Simulation summary

low-density non-crystalline InGaZnO4 (mass density 5.53 g/cm³), O atom (bonded to 1 In, 1 Ga and 2 Zn; 3.79 Å from the defect) at interstitial H (charge -1; as a hydroxyl; nearest metals Ga at 2.3 Å, Zn at 2.4 Å, Zn at 2.7 Å, Ga at 2.8 Å and In at 2.9 Å); LAK on r2SCAN geometries (remark: such values missed their lab check; a learned potential made the glass; metals trap two of the electrons, and in HSE06 such forms are almost never as stable as charge +1); ¹⁷O quadrupole coupling C_Q (eQV_zz/h): 2.45 MHz